| formula | symmetry | case | functional | remark | result |
|---|---|---|---|---|---|
| monoclinic ZrO2 | P21/c | Cr on Zr's site, net spin 2 μB at charge 0 and 3 μB at charge -1 | HSE06 | such barriers missed their lab check, and real ones can be far lower | classical capture barrier from the configuration-coordinate curves (electron capture at charge 0) 1.10 eV; Marcus capture barrier (electron capture at charge 0) 1.33 eV |
| aqueous conversion of [CuF2(H2O)4] (octahedral, doublet) to [CuF2(H2O)2] (square planar, doublet) | - | balanced by liquid water | ωB97M-V/SMD//B3LYP-D4 with no outer waters | not checked against measurements | standard Gibbs energy change at 25 °C -1.0 kJ/mol |
| reaction NiH(tmeda)Cl* + H* → Ni(tmeda)Cl* + H2* on Al/Ni-terminated NiAl(110) | - | tmeda: tetramethylethylenediamine | optB88-vdW//rev-vdW-DF2 | the same calculation in rev-vdW-DF2 missed its lab check; only an estimate, as no saddle converged; further bonds break past the saddle | activation barrier from the separately adsorbed reactants 1.10 eV |
| gallium(III) nitride | - | Nb substitutional on Ga, net spin 0 μB at charge +2 and 1 μB at charge +1 | HSE06 | such values missed their lab check | emission width at 0 K (hole capture at charge +1) 0.46 eV |
| amorphous SiO2 with a surface OH density of 4.1 nm⁻² | - | etch step (*O)3SiF + HCOOH(g) → (*O)2SiF(OCHO) + *OH (HCOOH breaking the Si-O back bond), at the Si that starts bonded to F at 1.59, O at 1.60, O at 1.61 and O at 1.63 Å, whose 1.63 Å bond breaks, 1.45 nm² cell | r2SCAN+rVV10 | one patch of a glass that a learned potential made; one site of one small amorphous model; the reference surface relaxed to a lower form; the surface is metastable, as it has a lower form | length of the new Si-O bond in the product 1.64 Å; length of the new O-H bond in the product 0.97 Å |
| isolated neutral Ge–Cs atom pair | - | lowest electronic state found, classical scattering by the repulsive part of the potential, by centre-of-mass energy | scalar-relativistic r2SCAN | not checked against measurements | momentum-transfer cross section (at 100 eV) 5.13 Å²; momentum-transfer cross section (at 300 eV) 3.12 Å²; momentum-transfer cross section (at 1000 eV) 1.71 Å²; momentum-transfer cross section (at 3000 eV) 0.897 Å² |
| dissociative ionization of gaseous ICl by electron impact to give I + Cl⁺ + 2 e⁻ | - | - | CCSD(T)//ωB97X-D3(BJ) | not checked against measurements | thermochemical threshold energy at 0 K 14.94 eV |
| aluminum nitride | - | Al on the N site, charge +1, spin 3/2, about C3v symmetry, nucleus: Al with 4 N at 1.85 to 1.95 Å and 1 Al at 2.61 Å, 4.58 Å from the atom with the most spin, mean of 3 alike | r2SCAN on HSE06 geometries | the isotropic part lacks core polarization | isotropic ²⁷Al hyperfine coupling a 6.17 MHz; axial ²⁷Al hyperfine coupling b (A∥ = a + 2b) 0.77 MHz |
| detachment of acac from BH in BHOC(CH3)(CHC(CH3)(O))* on Ru(10-11), with both fragments remaining adsorbed | - | acac: acetylacetonate | r2SCAN+rVV10//rev-vdW-DF2 | the same calculation in rev-vdW-DF2 missed its lab check; a lower path, on which other bonds change too, may exist; the barrier may be too low, as DFT didn't follow the whole path | activation barrier from the adsorbed reactant 1.05 eV |
| the gas-phase protolysis NiCl2 + CH3OH → Ni(CH3O)Cl + HCl | - | - | ωB97X-D3(BJ) | - | Ni-O distance (new bond in the first product) 1.70 Å; Ni-O Mayer bond order (new bond in the first product) 1.08; Hirshfeld charge on the Ni in the first product 0.40 e; H-Cl distance (new bond in the second product) 1.28 Å; H-Cl Mayer bond order (new bond in the second product) 0.99 |
| (La, Ta):Hf0.5Zr0.5O2, antipolar orthorhombic Pbca, La/(all cations) = 12.5%, Ta/(all cations) = 12.5% | - | stress-free, one quasi-random Hf12Zr12La4Ta4O64 cell | r2SCAN+rVV10 | - | volume per cation site 34.39 Å³ |
| H-covered Si(001)-2×1 | - | cell's unreacted Si-H bonds (14, held in place) around the step BH3(g) + H* → BH2* + H2(g) (at a surface Ge atom next to Si), 2.4 nm² cell | PBEsol Born charges | not checked against measurements; the product may have lower forms; rough, from few k-points | summed infrared intensity of their stretches (after the step, field normal to the surface) 174 km/mol |
| HfSiO4 with an amorphous structure | - | one Ne atom, at one cell's lowest site, centred 2.7 Å from the nearest atom of the undisturbed glass, closest contact Ne to O 2.73 Å, at rest | r2SCAN+rVV10 | a learned potential made the glass | harmonic wavenumber of the guest with the glass held still (highest mode) 130 cm-1; harmonic wavenumber of the guest with the glass held still (2nd highest mode) 70 cm-1; harmonic wavenumber of the guest with the glass held still (3rd highest mode) 40 cm-1 |
| low-k organosilicate glass (SiCOH) with a 1:3 CH3:Si ratio (Si30C10O55H30 supercell) | - | one CO2 molecule, at one cell's bottleneck, in a ring of 11 Si and 11 O atoms, centred 1.64 Å from the nearest atom of the undisturbed glass, closest contact O to H 2.38 Å | r2SCAN on r2SCAN+rVV10 geometries | not checked against measurements; the glass is a bond-switching model | barrier to permeation (highest point of the easiest path through the glass, relative to the free gas) 0.54 eV; barrier to diffusion (highest point of the easiest path through the glass, relative to the lowest site) 0.70 eV |
| cyclo-C(CH2CH3)CH2CH2CHCHCH adsorbed on Mo(111) | - | - | rev-vdW-DF2 | - | zero-point energy change on adsorption -0.09 eV; net Bader charge on the adsorbate -0.91 e; work function change on adsorption (one adsorbate per 1.2 nm²) -0.65 eV; highest harmonic wavenumber of the adsorbate 3051 cm-1 |
| anatase-type TiO2 doped with 1 Ti-site Mg and 2 O-site F per 16 formula units | - | lowest arrangement found, stress-free, space group C2, the ideal anatase cell's axes a ≤ b | LDA | not checked against measurements | lattice constant a 3.749 Å; lattice constant b 3.749 Å; lattice constant c 9.481 Å; volume per formula unit 33.30 Å³ |